First-principles data

- tetragonal Na₂HgO₂ (I4/mmm, No. 139), +1.2% shear strain between [100] and [001]: DFT (LDA) (remark: doubtful) lowest zone-center optical phonon frequency (negative if imaginary) 103.9 cm⁻¹
- rhombohedral ordered Hf₀.₂Zr₀.₈N (R3̄m, No. 166): PET-MAD-S 1.6 (machine-learned potential) (remark: without LO-TO splitting) highest-frequency Γ mode without LO–TO splitting 492 cm⁻¹
- monoclinic Pb₂Ge₂SSeTe₂ (Pm, No. 6), on the lattice of Sn2Ge2SSeTe2: rev-vdW-DF2 average nearest-neighbor distance 2.735 Å, mean radius of the first coordination shell around the lead site 3.172 Å
- SC16 GaAs (Pa3̄, No. 205): GFN1-xTB (tight binding) energy relative to the NiAs-type phase -159.3 meV atom⁻¹
- ScY2AlO6 (R3): SevenNet-l3i5 (machine-learned potential) GH 68.55 GPa, Hill Young's modulus EH 179.4 GPa, elastic stiffness coefficient c11 284.7 GPa, elastic stiffness coefficient c12 140.2 GPa, elastic stiffness coefficient c13 102.4 GPa, elastic stiffness coefficient c33 190.5 GPa
- orthorhombic Al₄P₂AsSb (Pmm2, No. 25), at 6 GPa: DFT (PBE) (remark: without LO-TO splitting) highest-frequency Γ mode without LO–TO splitting 434 cm⁻¹
- orthorhombic CoCu₃ (Cmmm, No. 65), +1.5% biaxial strain in the (001) plane: MEAM (force field) energy relative to the unstrained structure 4.297 meV atom⁻¹, mean in-plane stress σ∥ (positive = tensile) 3.855 GPa
- tetragonal MgHgZn₂Te₄ (P4̄m2, No. 115), -1.5% uniaxial strain along [100]: DFT (PBE) lowest zone-center optical phonon frequency (negative if imaginary) 26.09 cm⁻¹
- monoclinic Ta₂Nb₂Si₃Ge (Pm, No. 6), +1.5% biaxial strain in the (001) plane: DFT (PBEsol) lattice parameter along the a axis 4.993 Å, lattice constant b 3.277 Å, cell length c 7.864 Å, density 9.094 g/cm3, average nearest-neighbor distance 2.637 Å, shortest Ta–neighbor distance in the first coordination shell 2.621 Å
- orthorhombic MoFeB₂ (Pmc2₁, No. 26): SevenNet-l3i5 (machine-learned potential) cell volume per atom 9.4 Å³/atom
- In5AlP4As2 (P3m1), -1% biaxial strain in the (0001) plane: MACE-MPA-0 (machine-learned potential) cell volume per atom 26.2 Å³/atom
- NbV (Cmmm): DFT (r2SCAN) DOS within ~0.2 eV of EF 1.513 states/eV per atom, ⟨vF⟩ 4.163 10⁵ m/s